Computed values

transition-state theory on HSE06-D3(BJ)//r2SCAN+rVV10 (no better than guessing on published processes) run on bare (100)-oriented Si substrate with p(2×2)-ordered buckled dimers vs. an a-SiO2 substrate with 4.1 surface OH groups/nm², initial uptake of GeCl4 with no inhibitor, precursor pressure of 10 Pa (remark: r2SCAN+rVV10 missed its lab check on sticking probabilities; first steps on ideal surfaces, not a film's selectivity; one patch of a glass that a learned potential made; the reference surface relaxed to a lower form; the slab has a lower form; this approach missed its lab check on selectivity; uptake on SiO2 may be too high; uptake on bare Si may be too low) finished: log10[r_uptake(bare Si)/r_uptake(SiO2)] at 400 °C = 7.1, log10[r_uptake(bare Si)/r_uptake(SiO2)] at 500 °C = 6.4, log10[r_uptake(bare Si)/r_uptake(SiO2)] at 600 °C = 5.8